CCSD(T)//ωB97X-D3(BJ) predicts that the protonolysis channel of the gas-phase AlH(CH3)2 + CH3C(O)OH reaction leading to Al(CH3C(O)O)(CH3)2 + H2 has a ΔH_rxn at 298 K of -211.3 kJ/mol.
RPBE gives an O3≡Si• dangling bond near the SiO2/Si(001) interface (3.1 Å into the amorphous SiO2 from interface 1, total charge 0, reaction: Si• + NH3 → Si-NH2 + H) (remark: one path at one site in one model; the bonds that change differ from those named; the products have a lower arrangement; not checked against measurements) a backward barrier of 0.12 eV.
LAK on r²SCAN geometries gives an O atom (neighbours Ga at 1.84 Å (which has 4 O), Zn at 2.02 Å (4 O), In at 2.11 Å (5 O); 3.22 Å from the defect) at an O vacancy (charge +2; the missing O was bonded to 4 Zn; nearest metals Zn at 2.3 Å, Zn at 2.4 Å, Zn at 2.4 Å, Zn at 3.3 Å and Zn at 3.4 Å) in amorphous InGaZnO4 (a-InGaZnO4) (remark: such values missed their lab check; a learned potential made the glass) a NQCC C_Q for ¹⁷O of 3.85 MHz and an EFG tensor asymmetry of 0.50.
transition-state theory on HSE06-D3(BJ)//r²SCAN+rVV10 with a ωB97M-V cluster correction gives the reaction O-Si(SiCl3)Cl2* + OH → O-Si(SiCl3)Cl(OH)* + Cl (ligand's substitution by a radical; following O-H* + Si2Cl6 → O-Si(SiCl3)Cl2* + HCl; the grafted Si is bonded to one O of the surface; SiCl3 = trichlorosilyl) on SiO2(101) (α-cristobalite, 4.9 single silanols/nm²) (calculated in a cell of 1.63 square nanometers) (remark: not checked against measurements; a barrierless path may exist) a log10(r/s⁻¹) per free site from the gas at 1 Torr and 100 °C of 2.5, a log10(r/s⁻¹) per free site from the gas at 1 Torr and 200 °C of 2.6, a log10(r/s⁻¹) per free site from the gas at 1 Torr and 300 °C of 2.6 and a log10(r/s⁻¹) per free site from the gas at 1 Torr and 400 °C of 2.7.
DFT-PBEsol predicts that the band of the bend of OH bonded to two Hf (mixed with the antisymmetric Hf-O stretch of OH bonded to two Hf; symmetric Hf-O stretch of OH bonded to two Hf; the 4th highest in wavenumber of 5 such; one mode per cell) at the reacting site before the step O-H* + HfCl4 → O-HfCl3* + HCl on hydroxylated m-HfO2(001) with 7.6 bridging OH/nm² (cell covering 1.1 square nanometres) (remark: not checked against measurements; less sure, as it couples to atoms that were held; rough, from few k-points) has an IR intensity per cell summed over both in-plane directions of 3.2 km/mol.
HSE06 ΔSCF on r²SCAN geometries gives an O atom (of a hydroxyl; neighbours Ga at 1.88 Å (which has 4 O), In at 2.15 Å (6 O); H at 0.975 Å; 0.98 Å from the defect) at interstitial H (charge +1; as a hydroxyl; nearest metals Ga at 2.4 Å, Ga at 2.6 Å, In at 2.7 Å, Ga at 2.8 Å and Ga at 3.0 Å) in amorphous 2:3:1 indium-gallium-zinc oxide (remark: a learned potential made the glass; without the cell's charged background, about 0.2 eV higher per unit of positive charge) a ΔE_B(O 1s) with respect to the pristine-film O average of 1.74 eV.
harmonic transition-state theory on optB88-vdW//rev-vdW-DF2 gives the reaction N2H4* → NH2NH* + H* on Ir(111) precovered with 1.9 (EtCp) per nm² (1.61 nm² cell) (remark: the same calculation in rev-vdW-DF2 missed its lab check on clean surfaces' barriers) a 200 °C forward rate constant, log10(k/s⁻¹) of 4.7, a 300 °C forward rate constant, log10(k/s⁻¹) of 5.9, a 400 °C forward rate constant, log10(k/s⁻¹) of 6.8 and a log10 of the site-normalized backward rate constant in s⁻¹ at unit coverages, 300 °C of 6.2.
r²SCAN with HSE06 band edges gives a substitutional niobium impurity at the yttrium site (NbY) in YAG (Y3Al5O12) (optimal growth conditions for doping, Nb at -0.47 eV and Y at -3.94 eV on a chemical-potential scale where the pure elements are 0) (remark: not checked against measurements) a defect formation energy at the valence band maximum (q = +2) of -5.79 eV, a defect formation energy at the valence band maximum (q = +1) of -2.96 eV, a defect formation energy at the valence band maximum (q = 0) of 1.28 eV, a defect formation energy at the valence band maximum (q = -1) of 7.22 eV, a defect formation energy at the valence band maximum (q = -2) of 14.22 eV and a midgap formation energy of 0.17 eV.